Simulation summary

At the r2SCAN+rVV10 level, awaruite (FeNi3) shows a mean density of states in a window of roughly ±0.4 eV centred on EF of 0.595 states/eV per atom, a near-EF spin polarization of -60.15 % and a max. atomic spin moment ms of 3.197 μB. When FeNi3 (Pm-3m) is measured, the ordered moment is 2.97 μB (Cu3Au type (L1_2), for Fe, 298 K, neutron diffraction and magnetization).
At the GGA-PBEsol level, neutral Ti on the Nb site (Ti_{Nb}) (4-fold site) in Nb2TiZnO8 [#3] (24-atom cell) (remark: doubtful: the cell's symmetry or starting geometry may have kept it from a lower structure) shows a max. atomic spin moment ms of 0.165 μB.
According to HSE, Al6Cu3Ni2Pt [#107] has an enthalpy of formation of -0.55 eV per atom.
According to BEEF-vdW, Ge at the P position (Ge_{P}) (site 3 of 3) in In7P6As [#44] (1 in 12) has a computed energy gap between occupied and unoccupied states of 0.000 eV.